Calculated properties

At the rev-vdW-DF2 level, CHC(O)O on Ru(10-15) shows an adsorbate net charge from Bader charge analysis of -1.20 e, a change in work function due to adsorption of one adsorbate per 1.35 nm² of 0.11 eV and a wavenumber of the stiffest harmonic adsorbate mode of 2817 1/cm.